Compound	Case	Method	Remark	Result
polar orthorhombic (Pca21) ZrO2 with Mg on 3.12% of the cation sites and compensating vacancies on 1.56% of the O sites	(001) film, 0% biaxial strain, Zr31MgO63 SQS cell, homogeneous polarization switching via Pbcm with O crossing the cation planes	r2SCAN+rVV10	this method missed its lab check; real films switch at far lower fields	homogeneous-switching coercive field from the path's steepest slope, forward 13.8 MV/cm; homogeneous-switching coercive field from the path's steepest slope, backward 13.8 MV/cm
clean (110)-oriented NiAl surface	surface Al atom (bonded to 6 Ni and 2 Al, and to N of the adsorbate; 0.4 Å above the adsorbate-free surface's top heavy atom) beside intact adsorbed Sn(NMe2)4, adsorbate coverage of 1.08 per nm²	RPBE ΔSCF on r2SCAN+rVV10 geometries	its lab check passed, but had no case like this; partly dissociated, with a bond stretched by over 18%; its calibration, in a metal, may not carry over	binding energy E_b of the aluminum 2p3/2 level with respect to the Fermi energy after calibration to one experimental line 72.72 eV